Simulation summary

We ran DFT-r2SCAN on rhombohedral Be2(BO3)F (R-3c) and found that its valence-band separation E_v1 − E_v2 is 0.00 eV. We ran r²SCAN+rVV10 on rhombohedral K5AtCl4 (R-3m) and found that its valence-band separation E_v1 − E_v2 is 0.00 eV. When tetragonal RbTbTe4 (P4/nbm) is calculated with r²SCAN+rVV10, the valence-band separation E_v1 − E_v2 is 0.76 eV. When rhombohedral CsNa2Cu3As2 (R-3m) is calculated with DFT-r2SCAN, the valence-band separation E_v1 − E_v2 is 0.00 eV. When triclinic K11Cd2Sb5 (P-1) is calculated with r²SCAN+rVV10, the valence-band separation E_v1 − E_v2 is 0.00 eV. When monoclinic GeF2 (C2/c) is calculated with r²SCAN+rVV10, the valence-band separation E_v1 − E_v2 is 1.53 eV. When alpha-SrCN2 is calculated with DFT-r2SCAN, the valence-band separation E_v1 − E_v2 is 0.00 eV. We ran DFT-r2SCAN on triclinic Cu2ZnO4 (P-1) and found that its valence-band separation E_v1 − E_v2 is 0.05 eV. When rhombohedral Ca2Mg(BO3)2 (R-3m) is calculated with DFT-r2SCAN, the valence-band separation E_v1 − E_v2 is 0.24 eV. We ran DFT-r2SCAN on tetragonal K2MgH4 (I4/mmm) and found that its valence-band separation E_v1 − E_v2 is 0.19 eV. When rhombohedral AgAlSe2 (R-3m) is calculated with DFT-r2SCAN, the valence-band separation E_v1 − E_v2 is 0.18 eV. We ran DFT-r2SCAN on rhombohedral NaAlSbH (R-3m) and found that its valence-band separation E_v1 − E_v2 is 0.00 eV. We ran r²SCAN+rVV10 on vendidaite (Al2(SO4)(OH)3Cl·6H2O) and found that its valence-band separation E_v1 − E_v2 is 0.00 eV. We ran r²SCAN+rVV10 on monoclinic FrGaS2 (C2/c) and found that its valence-band separation E_v1 − E_v2 is 0.07 eV. When triclinic C16H13Cl (P-1) is calculated with r²SCAN+rVV10, the valence-band separation E_v1 − E_v2 is 0.03 eV. We ran r²SCAN+rVV10 on monoclinic Na2LaBiS4 (P2/m) and found that its valence-band separation E_v1 − E_v2 is 0.69 eV.